BCLa (#107), (100) face, d$_{slab}$ = 6.0 Å | DFT-r2SCAN | D(E) averaged from about 0.2 eV below to about 0.2 eV above E$_F$ 0.336 states/eV per atom
manganese nickel sulfide MnNiS$_2$ (#166), (10-10) face, d$_{slab}$ = 4.8 Å | DFT (LDA) | D(E) averaged from about 0.2 eV below to about 0.2 eV above E$_F$ 0.725 states/eV per atom | spin polarization near E$_F$ -2.08 % | maximum local spin moment 2.898 μB
AgCuPdSn intermetallic (#31), (100) face, d$_{slab}$ = 9.0 Å | DFT-PBE | D(E) averaged from about 0.2 eV below to about 0.2 eV above E$_F$ 0.379 states/eV per atom
hafnium zirconium nitride HfZrN$_2$ (#141), (001) face, d$_{slab}$ = 6.8 Å | vdW-DF-cx | D(E) averaged from about 0.2 eV below to about 0.2 eV above E$_F$ 0.320 states/eV per atom